Simulation summary

| Compound | Space group | Method | Crystallographic density D_x [g/cm3] | E_coh [eV atom⁻¹] |
|---|---|---|---|---|
| SrBi2O6 | P63/mcm | DFT (r2SCAN) | 6.85 | 4.08 |